Q: What does transition-state theory on r²SCAN-D4//PBE0-D3(BJ) give for the gas-phase reaction Ga(Me-amd)3 + H2O → Ga(OH)(Me-amd)2 + HMe-amd (Me-amd: N,N'-dimethylacetamidinato) (remark: not checked against measurements; the saddle lies below the separated products; the reactants first form a complex; the barrier from the reactants' complex may be much higher)?
A: The log10 of the rate per molecule in s⁻¹ under 100 Pa of the co-reactant (200 °C) is 6.6, the log10 of the rate per molecule in s⁻¹ under 100 Pa of the co-reactant (300 °C) is 5.6 and the log10 of the rate per molecule in s⁻¹ under 100 Pa of the co-reactant (400 °C) is 5.0.

Task: estimate the transition-state theory on ωB97M(2)//PBE0-D3(BJ) result for the gas-phase reaction AlMeCl2 + HF → AlMeFCl + HCl (remark: not checked against measurements; the saddle lies below the separated products; the reactants first form a complex; the barrier from the reactants' complex may be much higher).
Answer: log10 of the rate per molecule in s⁻¹ under 100 Pa of the co-reactant (200 °C) 6.0, log10 of the rate per molecule in s⁻¹ under 100 Pa of the co-reactant (300 °C) 5.4 and log10 of the rate per molecule in s⁻¹ under 100 Pa of the co-reactant (400 °C) 5.0

Q: What does transition-state theory on ωB97M(2)//PBE0-D3(BJ) give for the gas-phase reaction Rh(iPr-amd)(CO)2 + NH3 → Rh(NH2)(CO)2 + HiPr-amd (iPr-amd: N,N'-diisopropylacetamidinato) (remark: not checked against measurements; the saddle lies below the separated products; the barrier from the reactants' complex may be much higher)?
A: The log10 of the rate per molecule in s⁻¹ under 100 Pa of the co-reactant (400 °C) is -2.3.

Q: What does transition-state theory on PBE0-D3(BJ) give for the gas-phase reaction La(OtBu)3 + NH3 → La(NH2)(OtBu)2 + tBuOH (remark: not checked against measurements; the saddle lies below the separated products; the reactants first form a complex; the barrier from the reactants' complex may be much higher)?
A: The log10 of the rate per molecule in s⁻¹ under 100 Pa of the co-reactant (200 °C) is -0.7, the log10 of the rate per molecule in s⁻¹ under 100 Pa of the co-reactant (300 °C) is 1.1 and the log10 of the rate per molecule in s⁻¹ under 100 Pa of the co-reactant (400 °C) is 2.4.

Task: estimate the transition-state theory on ωB97M-V//PBE0-D3(BJ) result for the gas-phase reaction TaMe5 + H2S → TaMe4(SH) + CH4 (remark: not checked against measurements; the barrier from the reactants' complex may be much higher).
Answer: log10 of the rate per molecule in s⁻¹ under 100 Pa of the co-reactant (200 °C) -2.2, log10 of the rate per molecule in s⁻¹ under 100 Pa of the co-reactant (300 °C) -1.5 and log10 of the rate per molecule in s⁻¹ under 100 Pa of the co-reactant (400 °C) -1.0